Within ωB97M-V//ωB97X-D3(BJ), the polar dissociation of an isolated CClBrI2 molecule to CClBrI⁺ and I⁻ by electron impact (remark: not checked against measurements) is found to have a thermochemical onset at 0 K of 6.37 eV.
Within r2SCAN-D4//ωB97X-D3(BJ), the gas-phase protolysis WF6 + HCl → WClF5 + HF (remark: the same calculation in ωB97M-V missed its lab check on activation energies; part of the path wasn't followed, so the barrier may be higher) is found to have a Δ‡H at 298 K (singlet PES, referenced to separated reactants) of 88.9 kJ mol⁻¹.
rs-AlN with 4.17 cation% Mg and 4.17 cation% Ti (relaxed lattice parameters and positions (zero stress), one Al44Mg2Ti2N48 SQS, no configurational averaging) was studied in r2SCAN+rVV10 (remark: this method missed its lab check), where its ΔE vs. wurtzite (B4) equals 254.9 meV per formula unit.
A surface O atom (bonded to 2 Al; 2.3 Å below the adsorbate-free surface's top heavy atom) beside reacted InMe3 (split into C2H6In (on F) and CH3 (on Al)) on Al2O3 (amorphous, 7.2 surface F per nm²) (coverage = 0.90/nm2) was studied in r2SCAN on r2SCAN+rVV10 geometries (remark: one small patch, and a learned potential made the glass; the surface is metastable, as it has a lower form; other products may be lower), where its ground-state QTAIM charge of O equals -1.62 e and its Bader charge on core-ionised O, counting the hole's positive charge equals -0.89 e.
Y-doped wurtzite Al0.67Sc0.33N with Y on 8.33% of cation sites ((0001) film, ε_xx = ε_yy = +2%, single SQS cell (Al28Sc16Y4N48), single ferroelectric domain) was studied in DFT-LDA (remark: the same calculation in r2SCAN+rVV10 missed its lab check), where its effective thin-film piezoelectric coefficient d33,f (substrate-clamped, along the surface normal) equals 29.03 pm/V.
the gas-phase dissociation ZrCp(NMe2)3⁻ → ZrCp(NMe2)2 + NMe2⁻ was studied in ωB97M-V//ωB97X-D3(BJ) (remark: not checked against measurements; the ion is at best metastable), where its fragmentation energy at 0 K equals 2.89 eV.
Within HSE06 on r2SCAN geometries, an O atom (neighbours Ga at 1.85 Å (which has 3 O), Zn at 2.04 Å (4 O), Ga at 2.09 Å (5 O), In at 2.21 Å (5 O); 2.8 Å from the defect) at an O vacancy (charge +1; the missing O was bonded to 1 In, 1 Ga and 2 Zn; nearest metals Ga at 1.7 Å, Zn at 2.3 Å, In at 2.4 Å, Zn at 2.5 Å and Zn at 3.3 Å) in amorphous In-Ga-Zn-O (In:Ga:Zn = 4:1:1) (remark: not checked against measurements; a learned potential made the glass; it may ionize in a larger cell; this form is never the stable one in HSE06) is found to have an isotropic ¹⁷O hyperfine constant a_iso of -46.7 MHz, a ¹⁷O hyperfine principal value (smallest in magnitude) of -37.4 MHz, an intermediate-magnitude ¹⁷O A-tensor principal component of -37.7 MHz and a ¹⁷O hyperfine tensor eigenvalue of greatest magnitude of -65.2 MHz.
An O atom (bonded to 2 In and 1 Zn; 3.04 Å from the defect) at interstitial H (charge -1; as H on metal; nearest metals In at 1.7 Å, In at 2.2 Å, Zn at 2.3 Å, Zn at 3.4 Å and In at 3.5 Å) in amorphous In-Ga-Zn-O (In:Ga:Zn = 10:1:1) was studied in LAK on r2SCAN geometries (remark: such values missed their lab check; a learned potential made the glass; usually not the lowest form at this charge; includes a lasting rearrangement of the glass), where its ¹⁷O QCC (C_Q) equals 4.24 MHz.